DFT results

Q: What does DFT-r2SCAN give for CsPO3 (#114)?
A: The shear modulus is 10 GPa and the Young's modulus is 25 GPa.

Task: estimate the DFT-r2SCAN result for Cu6SnSb (#187).
Answer: shear modulus 37 GPa and Young's modulus 100 GPa

Q: What does DFT-PBEsol give for Zr5Ir3B (P63/mcm)?
A: The shear modulus is 44 GPa and the Young's modulus is 121 GPa.

Q: What does DFT-r2SCAN give for Re14RuOs (Amm2)?
A: The shear modulus is 196 GPa and the Young's modulus is 503 GPa.